First-principles data

When an O vacancy (charge +1; the missing O was bonded to 3 In; nearest metals In at 1.8 Å, In at 2.0 Å, In at 2.2 Å, Zn at 3.2 Å and Zn at 3.4 Å) in low-density amorphous InGaZnO4 (4.75 g/cm³) is calculated with LAK on r2SCAN geometries (remark: not checked against measurements; a learned potential made the glass; this form is never the stable one in HSE06), the standard deviation of the full EPR spectrum due to In, Ga and H hyperfine splittings is 241.8 mT, the root-mean-square width of the entire electron spin resonance spectrum arising from indium, gallium and hydrogen hyperfine interactions (neglecting the nucleus that broadens it most) is 48.9 mT and the spin delocalization (participation ratio, fraction of the ~170-atom cell) is 0.051.